Calculated properties

Compound, Space group, System, Theory, Remark, Result
Ca₃MoO₆, "R3̄, #148", -, DSH, -, calculated max. energy gap near E_F 5.346 eV; calculated energy gap between occupied and unoccupied states 5.346 eV
In₄Cu₄BiSb₃, "P4̄3m, #215", -, PET-OMat-S (machine-learned potential), -, mean atomic volume 23.3 Å^3/atom
HfTi2Ga2, P4/mbm, "(100) surface, 10.8 Å film", GGA-PBEsol, -, electronic DOS in a window of about ±0.2 eV centered on the Fermi energy 1.199 states/eV per atom
TlCdSbBr₆ (112̄0), "P312, #149", 14.3 Å thick, HLE16, -, VBM depth below vacuum 8.27 eV
ZrRuRhGa, "F4̄3m, #216", "W_Zr center, substitution level 1/8", GGA-PBEsol, -, electronic DOS in a window of about ±0.4 eV centered on the Fermi energy 0.414 states/eV per atom
TiW2Mn, F-43m, -, r²SCAN, -, lattice parameter a 6.144 Å
barium azide (010), "P2₁/m, #11", 4.3 Å thick, LDA, doubtful: it includes the strain energy of another functional's geometry, E_surf 0.30 J/m2
HfScZnAl3, R3m, -, RPA@r2SCAN, -, mixing energy relative to Sc₂ZnAl₃ and Hf₂ZnAl₃ in the R3̄m structure 19.04 meV per atom
Pb₂SnSTe₂ (112̄0), "P3m1, #156", 11.0 Å thick, HSE, -, calculated E_g (direct) 1.337 eV
Ca₂Au₃Ga₄Al, "P4̄m2, #115", "neutral Vac_Ca center, vs. pure elements, 30 atoms/cell", HSE, doubtful: it includes the strain energy of another functional's geometry, E_f 3.28 eV
tetraberyllium boride (100), "P4/nmm, #129", 5.0 Å thick, GGA-PBEsol, -, electronic DOS in a window of about ±0.2 eV centered on the Fermi energy 0.237 states/eV per atom
Ta2Co2AlSb, I-42d, "(110) surface, 4.1 Å film", GGA-PBEsol, -, E_surf 2.38 J/m2
Hf3Fe2Ni, P4/mmm, "neutral Ni-on-Fe antisite, 24-atom cell", HSE, -, electronic DOS in a window of about ±0.4 eV centered on the Fermi energy 0.504 states/eV per atom
Ca₂RuRh₃Si₄, "P4̄m2, #115", "neutral Rhᵢ center, 30 atoms per supercell", HSE12s, -, electronic DOS in a window of about ±0.4 eV centered on the Fermi energy 0.299 states/eV per atom
LaCuS₂, "Pnma, #62", -, HSE, -, calculated bandgap energy 2.78 eV
La₂Pt₄AlGe₃, "P4̄m2, #115", "neutral Pt_Ge center (4-fold site), 30 atoms per supercell", r2SCAN+SOC, -, electronic DOS in a window of about ±0.4 eV centered on the Fermi energy 0.530 states/eV per atom
RbSn₂Cl₅, "Fmmm, #69", "Sb_Sn center, substitution level 1/8", LDA, -, net μ_spin per cell 1 Bohr magnetons; largest atomic spin magnetic moment 0.340 Bohr magnetons
BaCuSn (110), "C2/m, #12", 8.3 Å thick, HSE, -, electronic DOS in a window of about ±0.2 eV centered on the Fermi energy 0.320 states/eV per atom
FrCrSe₂ (112̄0), "R3m, #160", 7.7 Å thick, GGA-PBEsol, -, net magnetic moment μ 0.75 Bohr magnetons per atom
CaMgAgAu₄, "I4̄m2, #119", -, HSE12s, -, mean atomic volume 19.8 Å^3/atom
Ta2Si, Pnma, "neutral Ta vacancy (9-fold site), 24-atom cell", OFR2, -, electronic DOS in a window of about ±0.4 eV centered on the Fermi energy 0.394 states/eV per atom
ruthenium dinitride, "Pnnm, #58", "Bi_Ru center, substitution level 1/8", HSEsol, -, electronic DOS in a window of about ±0.4 eV centered on the Fermi energy 0.215 states/eV per atom
Hg3STe2, Cmc21, "(010) surface, 11.5 Å film", HSE, -, calculated bandgap energy 1.12 eV
Mg₃Au₂In (101), "P4/mmm, #123", 12.5 Å thick, HSE03+SOC, -, electronic DOS in a window of about ±0.2 eV centered on the Fermi energy 0.311 states/eV per atom
ordered Ge₀.₉Si₀.₁, "I4̄, #82", "neutral Ge_Si center, 40 atoms per supercell", HSE, -, calculated max. energy gap near E_F 0.859 eV; calculated energy gap between occupied and unoccupied states 0.859 eV
La2Pt4AuSn3, P-4m2, "neutral Sn vacancy (8-fold site), 30-atom cell, from the pure elements", HSE, doubtful: it includes the strain energy of another functional's geometry, E_f 1.79 eV
Pt₂Si₃ (101̄0), "P6₃/mmc, #194", 10.1 Å thick, SG4, -, electronic DOS in a window of about ±0.2 eV centered on the Fermi energy 0.429 states/eV per atom
Ag₂HgGeSSe₃ (010), "Cm, #8", 16.6 Å thick, LDA, -, E_vac − E_CBM 5.49 eV
L12 Fe₃Pt (311), "Pm3̄m, #221", 5.5 Å thick, r2SCAN+rVV10, -, net magnetic moment μ 2.44 Bohr magnetons per atom
gamma-CuTi-type TiAg, -, "W_Ag center, substitution level 1/16", r²SCAN, -, substitutional energy 2.36 eV
YSc₂Al (110), "P4mm, #99", 9.4 Å thick, HSEsol, -, electronic DOS in a window of about ±0.2 eV centered on the Fermi energy 0.718 states/eV per atom
Nb8Au, I4/mmm, "(100) surface, 19.3 Å film", HSE, -, electronic DOS in a window of about ±0.2 eV centered on the Fermi energy 0.812 states/eV per atom